## Ag on W's site in amorphous Ni55W45, mean over sites
RPBE on r2SCAN geometries results
remark: not checked against measurements; a learned potential made the glass; only 1 site gave a value; sites were chosen for an easy hop of the host's atom
binding energy with an adjacent tungsten vacancy, positive when binding is favorable: 0.32 eV
energy barrier for hopping into an adjacent W vacancy: 0.24 eV

## substitutional rhenium on an tungsten site in a-Ta<sub>40</sub>W<sub>35</sub>Si<sub>25</sub>, averaged over the different sites
PBEsol on r2SCAN geometries results
remark: not checked against measurements; a learned potential made the glass; only 2 sites gave a value; sites were chosen for an easy hop of the host's atom
binding energy with an adjacent tungsten vacancy, positive when binding is favorable: 0.06 eV
energy barrier for hopping into an adjacent W vacancy: 1.52 eV
ΔQ relative to W self-diffusion (ΔE<sub>m</sub> − E<sub>b</sub>, vacancy mechanism, E<sub>b</sub> > 0 for attraction): -0.03 eV